DFT results

Task: estimate the DFT-r2SCAN result for the point defect V_{Au}^{0} (4-fold site) in CaAu2GaAl (space group P4/nmm, no. 129) (calculated in a cell of 30 atoms).
Answer: density of states within about 0.4 eV of the Fermi level 0.414 states/eV per atom

Task: estimate the DFT-PBEsol result for Sr2Rh4PdSb3 (space group P-4m2, no. 115).
Answer: density of states within about 0.4 eV of the Fermi level 0.703 states/eV per atom

Q: What does DFT (LDA) give for 1T'-TaTe2 (space group C2/m, no. 12)?
A: The density of states within about 0.4 eV of the Fermi level is 0.400 states/eV per atom.

Q: What does vdW-DF3-opt2 give for V2W (space group P63/mmc)?
A: The density of states within about 0.4 eV of the Fermi level is 0.839 states/eV per atom.